First-principles data

clean Ge(001)-(2×1), reaction GeH4(g) → GeH3* + H* (dissociative adsorption) at the two atoms of one dimer (bare Ge and bare Ge), A = 2.56 nm² per surface cell by RPBE//r2SCAN+rVV10 (remark: r2SCAN+rVV10 missed its lab check on barriers) => activation barrier relative to the adsorbed state 0.56 eV, transition-state energy relative to the separated reactants 0.73 eV, backward reaction barrier 1.67 eV, ΔE‡_overall, largest rise from any state to a subsequent one 0.73 eV
clean, stepped (001) surface of silicon (2×1, SB steps, rebonded edge), reaction SiH3Cl(g) → SiH2Cl* + H* (dissociative adsorption) at the two atoms of the upper terrace's last dimer (bare Si and bare Si), A = 4.73 nm² per surface cell by RPBE//r2SCAN+rVV10 (remark: r2SCAN+rVV10 missed its lab check on barriers; the steps were kept buckled, though a level form with spins is lower in some methods) => activation barrier relative to the adsorbed state 0.00 eV, transition-state energy relative to the separated reactants 0.13 eV, backward reaction barrier 1.74 eV, ΔE‡_overall, largest rise from any state to a subsequent one 0.13 eV
amorphous SiO2 with 4.1 OH per nm², etch step (*O)3SiF + SF4(g) → (*O)2SiF2 + *OSF3 (SF4 breaking the Si-O back bond), at the Si that starts bonded to F at 1.58, O at 1.60, O at 1.61 and O at 1.63 Å, whose 1.60 Å bond breaks, 1.45 nm² cell by rev-vdW-DF2//r2SCAN+rVV10 (remark: r2SCAN+rVV10 missed its lab check on barriers; one patch of a glass that a learned potential made; one site of one small amorphous model; the reference surface relaxed to a lower form; the surface is metastable, as it has a lower form) => activation barrier relative to the adsorbed reactants 0.92 eV, transition-state energy relative to the separated reactants 0.44 eV, ΔE‡_rev 0.17 eV, effective activation energy Ea,eff (greatest rise from any state to any later state) 0.92 eV
H-terminated Si0.5Ge0.5(100)-(2×1) with one H per dimer atom, reaction Si-H* + MoO2Cl2 → Si-MoO2Cl* + HCl (ligand exchange on a hydrogen-ended surface), A = 1.22 nm² per surface cell by HSE06-D3(BJ)//r2SCAN+rVV10 (remark: not checked against measurements; one random arrangement of the alloy) => activation barrier relative to the adsorbed state 1.21 eV, transition-state energy relative to the separated reactants 0.55 eV, reverse activation barrier measured from the adsorbed final state 0.62 eV, overall kinetic barrier for reaction and desorption (largest cumulative climb between any state and a later one) 1.21 eV
clean TiN(100), reaction [C5H4N]* + Hf(NMe2)4 → NMe2* + [C5H4N]Hf(NMe2)3* (Hf(NMe2)4 = tetrakis(dimethylamido)hafnium) at a full inhibitor layer of pyridine (bound by pyridine → C5H4N* + ½ H2; 4.5 per nm²), less one molecule per cell,, A = 1.78 nm² per cell by rev-vdW-DF2//r2SCAN+rVV10 (remark: not checked against measurements; from a constrained structure, not a true saddle; its electronic state is in doubt) => activation energy from the adsorbed state 3.51 eV
a-Al2O3, reaction Al-O + H2 → Al-H + H-O of one molecule with one Al-O bond, for the bond with the lowest-energy transition state found by PBE0-D3(BJ) on r2SCAN+rVV10 geometries (remark: barely checked against measurements; a learned potential made the glass; probably about 0.2 eV too low, to judge by coupled cluster on molecules; the search is unsure in glasses with a metal) => activation energy Ea from the lowest-energy pre-reaction state at the bond 0.30 eV
amorphous Si3N4 with surface densities of 4.3 NH2 and 4.3 NH per nm², reaction NH2* + BuSH → SBu* + NH3 (BuSH = butanethiol), A = 1.16 nm² per cell by optB88-vdW//r2SCAN+rVV10 (remark: r2SCAN+rVV10 missed its lab check on barriers; its edge-sharing tetrahedra may be unusually reactive; one patch of a glass that a learned potential made; the slab has a lower form) => activation energy from the adsorbed state 1.01 eV, transition-state energy relative to the separated reactants 0.14 eV
amorphous HfO2 with 6.7 OH per nm², reaction [C2H3O2]* + Hf(OtBu)4 → OtBu* + [C2H3O2]Hf(OtBu)3* (Hf(OtBu)4 = tetrakis(tert-butoxo)hafnium) at a full inhibitor layer of acetic acid (bound by AcOH + OH* → C2H3O2* + H2O; 6.7 per nm²), 1.19 nm² cell by ωB97M-V//r2SCAN+rVV10 (remark: not checked against measurements; crowded by its periodic images; from a constrained structure, not a true saddle; one patch of a glass that a learned potential made; other bonds change too) => activation energy from the adsorbed state 2.09 eV
bare C54-phase TiSi2(001), reaction pyridine → C5H4N* + H* (by C-H scission), A = 1.57 nm² per cell by RPBE//r2SCAN+rVV10 (remark: r2SCAN+rVV10 missed its lab check on barriers; other bonds change too; the slab has a lower form) => activation energy from the adsorbed state 0.24 eV, transition-state energy relative to the separated reactants 0.10 eV
bare InP (001) slab with a mixed-dimer 2×4 reconstruction, reaction Al(CH3)3(g) → Al(CH3)2* + CH3* (dissociative adsorption; Al(CH3)2 goes to the P atom and CH3 to the In atom) at the two atoms of one dimer (bare In and bare P), A = 2.77 nm² per surface cell by RPBE//r2SCAN+rVV10 (remark: r2SCAN+rVV10 missed its lab check on barriers) => activation barrier relative to the adsorbed state 0.00 eV, transition-state energy relative to the separated reactants -0.35 eV, backward reaction barrier 0.06 eV